Calculated properties

When a Li substitutional on Cu (site 2 of 3) in Y6CoCu5 (space group C2/m) (1-in-10 replacement) is calculated with r2SCAN+rVV10, the substitution energy is 0.6 eV.
We ran TM on Pt substituting for Sn in α-Sn (space group Fd-3m) (1 in 32) (remark: doubtful: it includes the strain energy of another functional's geometry) and found that its substitution energy is 0.7 eV.
We ran MACE-MPA-0 (machine-learned potential) on Hg substituting for Ag in RbAg2PS2Se2 (space group C2) (1 in 8) and found that its substitution energy is 0.2 eV.
When a Sn substitutional on In (next to 2 As and 2 P) in In3Ga2P4As (space group I-4m2) (1-in-9 replacement) is calculated with DFT (r2SCAN), the substitution energy is 1.5 eV.
We ran DFT (PBEsol) on Hf substituting for Y in double perovskite Ba2YSbO6 (space group Fm-3m) (1 in 4) (remark: doubtful) and found that its substitution energy is 1.6 eV.
We ran hybrid DFT (HSE06) on a Ti substitutional on Cr (site 2 of 2) in Cr3C2 (space group Cmcm) (1-in-18 replacement) (remark: doubtful: the cell isn't fully relaxed) and found that its substitution energy is -2.5 eV.
We ran hybrid DFT (HSE06) on a Ga substitutional on Zn in CaZnIn (space group P31m) (1-in-9 replacement) (remark: doubtful: it includes the strain energy of another functional's geometry) and found that its substitution energy is -0.3 eV.
We ran DFT (r2SCAN) on a Ta substitutional on Zr in C15 ZrMo2 (1-in-8 replacement) and found that its substitution energy is 0.5 eV.
When V substituting for Cd (site 3 of 3) in MgCd7Te8 (space group I-42m) (1 in 14) is calculated with DFT (PBEsol), the substitution energy is 1.8 eV.
When an Al substitutional on In in La2Pt2In (space group P4/mbm) (1-in-6 replacement) is calculated with PET-OMat-S (machine-learned potential), the substitution energy is 0.3 eV.
We ran optB88-vdW on Zr substituting for Ca in CaLa5 (space group P4/mmm) (1 in 4) (remark: doubtful: it includes the strain energy of another functional's geometry) and found that its substitution energy is 0.8 eV.
When a substitutional Li atom in bcc Mo (1-in-32 replacement) is calculated with DFT (PBEsol) (remark: doubtful), the substitution energy is 1.0 eV.
We ran DFT (PBEsol) on a Cd substitutional on Al in ZrIrNiAl (space group F-43m) (1-in-8 replacement) and found that its substitution energy is 1.3 eV.
We ran DFT (PBEsol) on a Se substitutional on O in scheelite-type CaMoO4 (1-in-16 replacement) and found that its substitution energy is 4.5 eV.
We ran r2SCAN+D3(BJ)-ATM on Hg substituting for Zn in RbZn2BO3Br2 (space group R32) (1 in 8) and found that its substitution energy is 2.8 eV.
When a Cd substitutional on Ca (18-fold site) in Ca3Pt4Zn7 (space group P-1) (1-in-6 replacement) is calculated with DFT (r2SCAN), the substitution energy is 1.8 eV.
We ran SG4 on a Se substitutional on P in Ca2Ni4PAs3 (space group P-4m2) (1-in-4 replacement) and found that its substitution energy is 0.3 eV.
When an Al substitutional on Ge in Sr2Rh5Ge4 (space group Fmmm) (1-in-12 replacement) is calculated with hybrid DFT (HSE06), the substitution energy is -0.4 eV.
When Sn substituting for Al (site 2 of 7) in WAl4 (space group Cm) (1 in 24) is calculated with DFT (PBEsol), the substitution energy is 0.5 eV.
When P substituting for As in In2AsSb (space group I-42d) (1 in 8) is calculated with OFR2, the substitution energy is 0.1 eV.
We ran BEEF-vdW on a Ca substitutional on Sr (next to 4 Sn and 12 Zn) in Sr2Zn5Sn3 (space group Cmm2) (1-in-6 replacement) (remark: doubtful: it includes the strain energy of another functional's geometry) and found that its substitution energy is 0.3 eV.
We ran hybrid DFT (HSE06) on a Si substitutional on Sn in SnGeS2Se2 (space group P21/m) (1-in-4 replacement) (remark: doubtful: it includes the strain energy of another functional's geometry) and found that its substitution energy is 0.0 eV.
When a Ta substitutional on Zr in Zr2PdAl3 (space group R-3m) (1-in-8 replacement) is calculated with MS-PBEl (remark: doubtful: it includes the strain energy of another functional's geometry), the substitution energy is 0.9 eV.
When a Sc substitutional on Pd in pyrite-type PdN2 (1-in-8 replacement) is calculated with DFT (LDA) (remark: doubtful: it includes the strain energy of another functional's geometry), the substitution energy is -3.9 eV.